Calculated properties

PBEsol predicts that orthorhombic BRe3 [Cmcm, No. 63] (-0.5% strain applied along the [100] axis) has a d_max from B to its first coordination shell of 2.234 angstrom and an average strain perpendicular to the loading direction of 0.169 %. PBEsol predicts that orthorhombic Al2B2N3Sb [Amm2, No. 38] (under an applied pressure of 2 GPa) has a d_max from B to its first coordination shell of 1.456 angstrom and a relative change in volume ΔV/V0 of -2.552 %. r2SCAN+D3(BJ) predicts that monoclinic AlB3N4 [C2/m, No. 12] (under an applied pressure of 6 GPa) has a d_max from B to its first coordination shell of 1.516 angstrom and a relative change in volume ΔV/V0 of -11.88 %. PBE+D3(BJ) predicts that orthorhombic B2NP [Pmm2, No. 25] (under an applied pressure of 1.5 GPa) has a d_max from B to its first coordination shell of 1.548 angstrom and a relative change in volume ΔV/V0 of -4.212 %. PBEsol gives monoclinic BCoFe [Cm, No. 8] (+0.8% strain applied along the [010] axis) a d_max from B to its first coordination shell of 2.142 angstrom and an average strain perpendicular to the loading direction of -0.233 %. r2SCAN predicts that monoclinic B3Ir2 [C2/m, No. 12] (-0.75% strain applied along the [001] axis) has a d_max from B to its first coordination shell of 2.273 angstrom and an average strain perpendicular to the loading direction of 0.271 %. PBEsol gives monoclinic B2FeMn [P21/m, No. 11] ((001) in-plane biaxial strain of +0.5%) a d_max from B to its first coordination shell of 1.802 angstrom and an ε⊥ (normal to the (001) plane) of -0.534 %. PBEsol predicts that orthorhombic BFe [Pnma, No. 62] (-1.2% strain applied along the [010] axis) has a d_max from B to its first coordination shell of 1.782 angstrom and an average strain perpendicular to the loading direction of 0.481 %. PBE gives monoclinic B8FeMo [C2/m, No. 12] (-1.5% strain applied along the [010] axis) a d_max from B to its first coordination shell of 2.033 angstrom and an average strain perpendicular to the loading direction of 0.262 %. PBEsol predicts that orthorhombic Al3B8Mg [Pmmm, No. 47] ((001) in-plane biaxial strain of +1.2%) has a d_max from B to its first coordination shell of 1.780 angstrom and an ε⊥ (normal to the (001) plane) of -0.129 %.